Within r2SCAN, monoclinic Cu2CdSiTe2S2 (C2, #5) is found to have a nearest neighbours (Si–S) of 2.17 Å, a nearest neighbours (Cu–S) of 2.30 Å, a nearest neighbours (Si–Te) of 2.53 Å and a nearest neighbours (Cd–S) of 2.59 Å.

SrZnMnF6 (P312) (at 300 K) was studied in r2SCAN+U, where its lattice thermal conductivity equals 2.7 W/(m K), its isotopically pure lattice thermal conductivity equals 2.7 W/(m K), its lattice thermal conductivity in 100 nm grains equals 2.2 W/(m K), its lattice thermal diffusivity equals 1.1 mm²/s, its isochoric heat capacity equals 2.50 MJ/(m³ K) and its heat capacity weighted anharmonic linewidth percent of frequency equals 4.4.

Mg2Ge2As3P (C2) was studied in r2SCAN, where its computed band gap equals 1.46 eV.

2H-copper(I) gallium oxide (P6_3/mmc, #194) (at 600 kelvin) was studied in r2SCAN, where its lattice thermal conductivity equals 13 W/(m K), its isotopically pure lattice thermal conductivity equals 13 W/(m K), its lattice thermal conductivity in 100 nm grains equals 8.0 W/(m K), its lattice thermal diffusivity equals 3.7 mm²/s, its isochoric heat capacity equals 3.53 MJ/(m³ K) and its heat capacity weighted anharmonic linewidth percent of frequency equals 3.5.

Within PBEsol + spin-orbit coupling, hexagonal Zr5CSb3 (P6_3/mcm, #193) is found to have a superconducting gap of 0.48 meV, a gap spread of 46 %, a London penetration depth of 120 nm, a coherence length of 60 nm, a Sommerfeld coefficient with phonon enhancement of 24 mJ/(K² mol of formula units) and a states of both spins at Fermi level of 0.70 per eV per atom.

Within r2SCAN, orthorhombic Cd2SiAs4 (Pnma, #62) is found to have a Frohlich binding (hole) of 6 meV and a Frohlich binding (electron) of 5 meV.

Within r2SCAN+rVV10, monoclinic K2ThSeS2 (C2/m, #12) (at 600 kelvin) is found to have a frequency below which heat is carried in 100 nm grains (50%) of 43 cm-1 and a frequency below which heat is carried in 100 nm grains (90%) of 145 cm-1.

Within r2SCAN + spin-orbit coupling, negative charge carriers (e⁻) in tetragonal CdZn4Se5 (I-4m2, #119) is found to have a Seebeck coefficient at 300 K (doping 1e+18 per cm³) of -227 μV/K, a Seebeck coefficient at 300 K (doping 1e+19 per cm³) of -78 μV/K and a Seebeck coefficient at 300 K (doping 1e+20 per cm³) of -21 μV/K.